r2SCAN run on Ti2VPtC in P4/mmm, no. 123 finished: shear modulus μ = 109 GPa, elastic modulus = 276 GPa, ν = 0.27, density ρ = 8.63 g/cm3, bulk modulus = 203 GPa, universal anisotropic index = 0.50
r2SCAN run on KPt4B4 in I4/m finished: average Bader charge of K = 0.76 e, average Bader charge of Pt = -0.66 e, average Bader charge of B = 0.47 e
r2SCAN shifted to the HSE06 gap run on Ca2HfSnN4 in P2/m, no. 10 finished: refractive index n for 589 nm light polarised at 3° to the c axis = 2.62, n (λ = 589 nm, E nearly ⊥ bc) = 2.83, refractive index n along [010] at λ = 589 nm = 2.89
r2SCAN run on KYb(CO3)2 in C2/c finished: K-site V_zz = 0.85 ×10²¹ V/m², potassium electric field gradient (EFG) asymmetry parameter = 0.50, magnitude of e²qQ/h at the K site = 1.24 MHz, highest K NQR frequency = 0.648 MHz, C-site V_zz = 2.85 ×10²¹ V/m², carbon electric field gradient (EFG) asymmetry parameter = 0.28